Simulation summary

T-phase (P42/nmc) HfO2 (101) film with 6 layers of metal ions and vacuum on both sides, indexed on a 3.6 × 3.6 × 5.2 Å cell, bare, doped with 1 Al for Hf and 1 interstitial H per 45 Å² cell, dopants in the second cation layer
functional: r2SCAN on r2SCAN+rVV10 geometries
remark: not checked against measurements; the doped film is only metastable
solution energy (taking up corundum and H2O and giving off monoclinic HfO2): 0.622 eV per Al
change on doping in the vacuum-level step (face near the dopants minus far face): -0.22 eV